Computed values

## C16H15N3O5 in P-1
r2SCAN+rVV10 results
C 2p PDOS per atom integrated over occupied states: 2.6
mean energy of the filled carbon 2p states measured from the valence band edge: -5.34 eV
H 1s PDOS per atom integrated over occupied states: 0.6
mean energy of the filled hydrogen 1s states measured from the valence band edge: -5.79 eV
O 2p PDOS per atom integrated over occupied states: 4.3
mean energy of the filled oxygen 2p states measured from the valence band edge: -4.54 eV

## monoclinic C₉H₁₄Cl₂OTi in #4
r2SCAN+rVV10 results
Ti 3d PDOS per atom integrated over occupied states: 2.3
mean energy of the filled titanium 3d states measured from the valence band edge: -1.56 eV
H 1s PDOS per atom integrated over occupied states: 0.7
mean energy of the filled hydrogen 1s states measured from the valence band edge: -5.47 eV
C 2p PDOS per atom integrated over occupied states: 3.0
mean energy of the filled carbon 2p states measured from the valence band edge: -4.24 eV

## tetragonal PbFr₂F₄ in #139
r2SCAN meta-GGA results
Pb 6s PDOS per atom integrated over occupied states: 1.9
mean energy of the filled lead 6s states measured from the valence band edge: -5.40 eV
Pb 6p PDOS per atom integrated over occupied states: 0.7
mean energy of the filled lead 6p states measured from the valence band edge: -4.40 eV
F 2p PDOS per atom integrated over occupied states: 5.7
mean energy of the filled fluorine 2p states measured from the valence band edge: -3.23 eV

## trigonal ZnFeSb₂ in #164
r2SCAN meta-GGA results
Sb 5p PDOS per atom integrated over occupied states: 3.7
occupied Sb 5p band center relative to the Fermi level: -3.55 eV

## rhombohedral Zn₁₆AgHf₂ in #160
r2SCAN meta-GGA results
Hf 5d PDOS per atom integrated over occupied states: 3.9
occupied Hf 5d band center relative to the Fermi level: -2.13 eV
Ag 4d PDOS per atom integrated over occupied states: 9.8
occupied Ag 4d band center relative to the Fermi level: -5.53 eV
Zn 3d PDOS per atom integrated over occupied states: 10
occupied Zn 3d band center relative to the Fermi level: -7.99 eV

## tetragonal Ir₂NbTiCa in #119
r2SCAN meta-GGA results
Ti 3d PDOS per atom integrated over occupied states: 2.8
occupied Ti 3d band center relative to the Fermi level: -2.20 eV
Nb 4d PDOS per atom integrated over occupied states: 4.4
occupied Nb 4d band center relative to the Fermi level: -2.61 eV
Ir 5d PDOS per atom integrated over occupied states: 8.0
occupied Ir 5d band center relative to the Fermi level: -3.33 eV

## orthorhombic FeSO₄ in #62
r2SCAN+U results
Fe 3d PDOS per atom integrated over occupied states: 6.2
mean energy of the filled iron 3d states measured from the valence band edge: -3.13 eV
S 3p PDOS per atom integrated over occupied states: 1.2
mean energy of the filled sulfur 3p states measured from the valence band edge: -7.80 eV
O 2p PDOS per atom integrated over occupied states: 5.0
mean energy of the filled oxygen 2p states measured from the valence band edge: -4.58 eV

## triclinic NbSbF₁₀ in #2
r2SCAN+rVV10 results
Nb 4d PDOS per atom integrated over occupied states: 2.2
mean energy of the filled niobium 4d states measured from the valence band edge: -3.33 eV
Sb 5s PDOS per atom integrated over occupied states: 0.6
mean energy of the filled antimony 5s states measured from the valence band edge: -6.95 eV
Sb 5p PDOS per atom integrated over occupied states: 0.8
mean energy of the filled antimony 5p states measured from the valence band edge: -3.52 eV